DFT results

When Ca3Cs2Br8 (C2/m) is calculated with r2SCAN with spin–orbit coupling, the spin-orbit-induced spin splitting in the valence band is 0.00 meV, the valence-band spin-splitting coefficient α is 0.00 eV Å, the conduction-band spin splitting Δ_c is 0.00 meV and the linear spin-splitting coefficient of the conduction band is 0.00 eV Å. We ran HSE06 hybrid DFT on Ni2CuSe3 (P2_1/m) and found that its calculated band gap is 0.00 eV. We ran r2SCAN meta-GGA on Ga2Yb (P6_3/mmc) and found that its mean Bader charge on ytterbium atoms is 1.29 e and its mean Bader charge on gallium atoms is -0.65 e. When CoPa6Br15 (Im-3m) is calculated with r2SCAN+U+rVV10, the average QTAIM atomic volume of Co is 23.3 Å3, the average QTAIM atomic volume of Pa is 22.2 Å3 and the average QTAIM atomic volume of Br is 37.6 Å3. When K9Sm3Si12O32F2 (P-1) is calculated with r2SCAN meta-GGA, the electron density-of-states effective mass is 0.53 m_0, the conduction band effective density of states N_c at 300 K is 9.6e+18 cm⁻³, the energy separation between the two lowest conduction bands is 1.11 eV, the hole effective mass is 7.8 m_0, the hole density-of-states effective mass is 8.3 m_0 and the effective density of states in the valence band at 300 K is 6e+20 cm⁻³. We ran r2SCAN meta-GGA on LaMgPd4Zn2 (R-3m) and found that its D(E_F) is 0.47 per eV per atom. We ran r2SCAN+rVV10 on ScNaFr2At6 (Fm-3m) and found that its ΔE_f is -1.34 eV per atom. We ran r2SCAN meta-GGA on Ti2ULi6N6 (P-31m) and found that its average QTAIM atomic volume of Li is 2.9 Å3, its average QTAIM atomic volume of U is 15.2 Å3, its average QTAIM atomic volume of Ti is 8.3 Å3 and its average QTAIM atomic volume of N is 16.0 Å3.